Simulation summary

Ac2 I1 Ni2 (R-3m, #166) by PBE => net magnetic moment μ 0.00 μB/atom
MgNb2H4 (R-3m) by r2SCAN => net magnetic moment μ 0.00 μB/atom
Sn4TeSe3 (Pm) by vdW-DF3-opt2 => net magnetic moment μ 0.00 μB/atom
Bi1 Na1 Se2 (I4<sub>1</sub>/amd, #141) by r²SCAN+rVV10 => net magnetic moment μ 0.00 μB/atom
BaIrAs (P-6m2) by r2SCAN => net magnetic moment μ 0.00 μB/atom
alpha-alane (aluminum trihydride) by r2SCAN => net magnetic moment μ 0.00 μB/atom
Hf1 Mg1 Sb2 Y2 (P-4m2, #115) by r2SCAN => net magnetic moment μ 0.00 μB/atom
Bi2 Hf3 Os1 Zr3 (P-62m, #189) by r2SCAN => net magnetic moment μ 0.00 μB/atom
Gd2H4S (R-3m) by r2SCAN => net magnetic moment μ 0.00 μB/atom
yttrium indate (P6<sub>3</sub>cm, #185) by r2SCAN => net magnetic moment μ 0.00 μB/atom
F4 Rb1 Tl1 (Pbcm, #57) by r2SCAN => net magnetic moment μ 0.00 μB/atom
Lu5BCF (P-3m1) by r2SCAN (remark: the magnetic order is undecided) => net magnetic moment μ 0.14 μB/atom
Ag2 H1 Sr1 (P-6m2, #187) by r2SCAN => net magnetic moment μ 0.00 μB/atom
yellow thallium monoiodide by rev-vdW-DF2 => net magnetic moment μ 0.00 μB/atom
Ag2ZnBr3Cl (Pmn21) by r²SCAN+rVV10 => net magnetic moment μ 0.00 μB/atom
Bi1 Dy3 Ge3 S12 (P1, #1) by r2SCAN (remark: 4f moments left out) => net magnetic moment μ 0.00 μB/atom
As1 B3 Hg6 O10 (R3, #146) by PBEsol => net magnetic moment μ 0.00 μB/atom
As1 In1 Pt5 (P4/mmm, #123) by r2SCAN => net magnetic moment μ 0.00 μB/atom
Y3CuCl3 (Pm-3m) by r²SCAN+rVV10 => net magnetic moment μ 0.00 μB/atom
Ba2GeI6 (P-3) by r²SCAN+rVV10 => net magnetic moment μ 0.00 μB/atom
Br2 Ge1 I1 Tl1 (Cm, #8) by r²SCAN+rVV10 => net magnetic moment μ 0.00 μB/atom
sodium hexafluoroarsenate(V) (I4/m, #87) by r2SCAN => net magnetic moment μ 0.00 μB/atom
ferruccite (NaBF4) (Cmcm) by r2SCAN => net magnetic moment μ 0.00 μB/atom
Sc1 Zn1 Zr2 (P4/mmm, #123) by r2SCAN => net magnetic moment μ 0.00 μB/atom